First-principles data

Task: estimate the DFT-PBEsol result for Ba3Sc2Cu2O5S2 (I4/mmm, #139) (-2.25% uniaxial strain along [001], other dimensions held) (remark: without LO-TO splitting).
Answer: highest zone-center phonon frequency 727 cm⁻¹

Task: estimate the PET-OMAD-S (machine-learned potential) result for AsVO4 (I41/amd) (remark: without LO-TO splitting).
Answer: highest zone-center phonon frequency 863 cm⁻¹

Task: estimate the DFT-PBEsol result for ZrV5O3 (P31m, #157).
Answer: volume 11.1 Å³ per atom

Task: estimate the GW (G₀W₀@HSE06) result for orthorhombic Cd2SnO4 (+2.25% uniaxial strain along [001], other dimensions held).
Answer: theoretical band gap 2.02 eV

Q: What does MS2 give for ScSeCl (Pmmn, #59)?
A: The mean electron effective mass is 1.79 electron masses.

Task: estimate the hybrid DFT (HSE06) result for CaAg2Sn (P4/mmm).
Answer: density of states within about 0.2 eV of the Fermi level 0.346 states/eV per atom, shear modulus (Hill average) 23.31 GPa, Young's modulus (Hill average) 60.99 GPa, elastic constant C11 83.77 GPa, elastic constant C12 35.39 GPa and elastic constant C13 40.80 GPa

Task: estimate the hybrid DFT (HSE06) result for Cu2In4SbAsTe4 (C222, #21).
Answer: theoretical band gap 0.60 eV

Q: What does hybrid DFT (HSE06) give for V4Nb3 (I4/mmm, #139) (remark: without LO-TO splitting)?
A: The highest zone-center phonon frequency is 267 cm⁻¹.